Simulation summary

| compound | system | method | remark | result |
|---|---|---|---|---|
| SiH3SiH2 on N(CH3)2-precovered Mo(321) (3.6 N(CH3)2/nm²) | simulation cell of 1.11 nm² in the surface plane | optB88-vdW//rev-vdW-DF2 | the same calculation in rev-vdW-DF2 missed its lab check on clean surfaces; an adsorbed state may be short-lived | formation energy w.r.t. SiH4(g) + H2(g) -0.64 eV |
| interstitial O near the HfO2/Ge(001) interface | 0.5 Å into the Ge from interface 1, the upper (001) face of Ge against HfO2, bonded to 2 Ge at charge +2, bonded to 1 Ge + 1 Hf at charge -2, Fermi level at the VBM of Ge, against O2 molecules | HISS | one site in one model; includes a wider rearrangement of the stack; not checked against measurements | E^f (q = +2) -4.45 eV |
| Pt(CH3)3Cp adsorbed on Si-terminated PtSi(011) (axes b < a < c) precovered with 2.5 H per nm² | 1.58 nm² cell | r2SCAN+rVV10//rev-vdW-DF2 | the same calculation in rev-vdW-DF2 missed its lab check on clean surfaces | formation energy (against Pt(CH3)3Cp(g)) -1.02 eV; coverage-induced change in adsorption energy from the clean surface (positive if weaker) 0.04 eV |
| Al(CH3)2Cp adsorbed on Al-terminated Ni2Al3(10-11) | - | r2SCAN+rVV10//rev-vdW-DF2 | the same calculation in rev-vdW-DF2 missed its lab check; an adsorbate's ring lies on the surface, and has nearly left its metal | formation energy (against Al(CH3)2Cp(g)) -1.90 eV; formation energy (reference species: Al(s), CH4(g), H2(g)) 5.98 eV |
| RhCl2 adsorbate on Rh(100) | - | optB88-vdW//rev-vdW-DF2 | the same calculation in rev-vdW-DF2 missed its lab check | formation energy (reference species: Rh(s), HCl(g), H2(g)) -1.98 eV |
| adsorbed H atom on the Si-terminated Mo3Si(110) surface precovered with 6.7 I atoms/nm² | simulation cell of 1.35 nm² in the surface plane | r2SCAN+rVV10//rev-vdW-DF2 | the same calculation in rev-vdW-DF2 missed its lab check on clean surfaces | formation energy with H2(g) as the reference state -0.09 eV; coverage-induced change in adsorption energy from the clean surface (positive if weaker) 0.05 eV |
| interstitial H near the SiO2/4H-SiC interfaces on both polar faces (model 3) | 2.4 Å into the amorphous SiO2 from interface 2, the C face, (000-1), of 4H-SiC against SiO2, bonded to 1 O at charge +1, bonded to 1 O at charge -1, Fermi level at the VBM of 4H-SiC, against H2 molecules | DFT-r2SCAN | one site in one model; includes a wider rearrangement of the stack; its rebonding leaves an atom further out short of a bond; involves a charge that breaks a bond of the interface's own; the H stays a proton, with its electrons on the stack's own atoms; not checked against measurements | E^f (q = 0) -0.10 eV; E^f (q = -1) 1.48 eV |
| atomic Al adsorbed on Al-terminated Al3Ta(110) precovered with 17.2 Al per nm² | simulation cell of 1.4 nm² in the surface plane | r2SCAN+rVV10//rev-vdW-DF2 | the same calculation in rev-vdW-DF2 missed its lab check on clean surfaces | formation energy referenced to solid Al 0.55 eV; coverage-induced change in adsorption energy from the clean surface (positive if weaker) 0.21 eV |